Computed values

Crystal, Symmetry, Case, Method, Remark, Result
monoclinic AgNCO, "P21/m, No. 11", under 4.5 GPa, PBEsol+D3(BJ), -, mean electron effective mass 1.56 electron masses
cubic Li3Mg, "Fm-3m, No. 225", at the lattice parameters of Li3Tl, WC, -, bulk modulus 26 GPa
Nb2VAu2, I4/mmm, -, r2SCAN, -, computed band gap 0.0 eV
OsCl4, Cmmm, -, HSE06+D3, -, longest distance from Cl to its first shell of neighbours 2.375 Å
triclinic C18H16N2O4, "P-1, No. 2", ε_biax = -1% in the (100) plane, r²SCAN+D3(BJ), -, "energy relative to the unstrained cell 0.097 meV/atom; mean in-plane stress, positive in tension -0.148 GPa"
rhombohedral K2InBiI6, "R3, No. 146", -, PBEsol, -, lowest optical phonon at the zone centre (negative if imaginary) 27.33 cm⁻¹
orthorhombic Sc3RhNi2Ge3, "Amm2, No. 38", applied [001]–[010] shear of +2.25%, PET-OMAD-S (machine-learned potential), -, energy relative to the unstrained cell 1.809 meV/atom; shear stress 1.641 GPa
cubic YPdAu4, "F-43m, No. 216", -, HSE06, -, formation energy -0.5 eV per atom
trigonal Cr4HfSe8, "P-3m1, No. 164", -, SevenNet-l3i5 (machine-learned potential), -, elastic constant C44 30.63 GPa; Poisson's ratio (Hill average) 0.260; longitudinal speed of sound in a polycrystal 3.853 km/s; transverse speed of sound in a polycrystal 2.195 km/s; elastic Debye temperature 262.1 K
tetragonal Pb2SnMg2Se5, "I4mm, No. 107", -, MACE-MPA-0 (machine-learned potential), -, formation energy -0.7 eV per atom
tetragonal Hf2TaTiCr8, "P-4m2, No. 115", -, LDA, -, density of states within about 0.4 eV of the Fermi level 0.677 states/eV per atom
CaB2Te4, I4/m, -, MN15-L, -, hole mass (harmonic mean over directions) 0.583 m_e
rhombohedral Pb4SnSe5, "R-3m, No. 166", -, GW (G0W0@r²SCAN), -, computed band gap 0.4 eV
Fe5Ge2, Ibam, "+2% biaxial strain in the (001) plane, other dimensions held", SevenNet-0 (machine-learned potential), -, "energy relative to the unstrained cell 8.609 meV/atom; mean in-plane stress, positive in tension 5.323 GPa"
orthorhombic GeSnC, "Imma, No. 74", -, r2SCAN, -, density 5.552 g/cm³; mean distance to the nearest neighbour 2.039 Å
BaCaSc4O8, F-43m, -, SCAN, doubtful: it includes the strain energy of another functional's geometry, formation energy -3.6 eV per atom